Calculated properties

| crystal | symmetry | system | theory | remark | result |
|---|---|---|---|---|---|
| trinickel aluminide (Ni3Al) | Pm-3m, #221 | interstitial chlorine (Cl_i), most favorable position, Cl 6-fold coordinated by Ni | DFT-r2SCAN | run without spin, though r2SCAN would give the crystal moments | minimum Cl-Ni distance 1.99 angstrom; separation of the chlorine atom from the closest ideal Cl-neighboring nickel lattice site 1.58 angstrom |
| NiAl (CsCl prototype) with Al replaced by Cl at the Σ5 [001](310) STGB | - | areal solute density 3.86 atoms/nm² | DFT-r2SCAN | the solute changed the boundary's structure | minimum Cl-Ni distance 2.21 angstrom; minimum Cl-Al distance 2.58 angstrom; Cl solute Bader net charge -0.78 e; dilation normal to the GB plane relative to the clean GB 0.00 angstrom |